Within r2SCAN+rVV10, ordered WS₀.₅Te₁.₅ [Cm] is found to have an atomic volume of 23.5 A^3/atom.
Within r2SCAN+D3(BJ), Ti₃InO [Pm3̄m] is found to have an atomic volume of 14.6 A^3/atom.
TeAsCl [P6₃mc] was studied in PET-MAD-S 1.6+D3(BJ) (machine-learned potential), where its atomic volume equals 26.7 A^3/atom.
Within TM, Zr₃Ir₂RhAl₃ [P6̄2m] is found to have an atomic volume of 17.0 A^3/atom.
Within r2SCAN+D3(BJ), Lu2TiNbGe2 [P-4m2] is found to have an atomic volume of 19.6 A^3/atom.
ordered Hf₀.₅Zr₀.₅Zn [P4mm] was studied in PET-OMAD-S (machine-learned potential), where its atomic volume equals 17.8 A^3/atom.
Within SevenNet-l3i5 (machine-learned potential), BaCdAg₂Zn [F222] is found to have an atomic volume of 26.1 A^3/atom.
AlHfPtPd [F4̄3m] was studied in r2SCAN+D3(BJ)-ATM, where its atomic volume equals 16.2 A^3/atom.